When BaAgSn (P4/nmm) is calculated with r2SCAN+SOC, the E_f is -0.51 eV atom⁻¹. We ran r2SCAN-L on NbVMoSi2 (Cmmm) (remark: doubtful: it includes the strain energy of another functional's geometry) and found that its E_f is -0.43 eV atom⁻¹. When MnFe4Ge3 (Im-3m) is calculated with DFT (PBEsol), the E_f is -0.17 eV atom⁻¹. We ran PET-OMat-S (machine-learned potential) on V5Sb4 (I4/m) and found that its E_f is -0.13 eV atom⁻¹.